r2SCAN gives Rb2Hg2TeSe (C2/m) a crystallographic density Dx of 4.943 g cm⁻³, a mean NN distance of 2.838 Å, a lattice constant a of 19.48 Å, a b-axis lattice constant of 6.810 Å, a length of lattice vector c of 8.689 Å and an angle β between the conventional lattice vectors a and c of 114.8 degrees.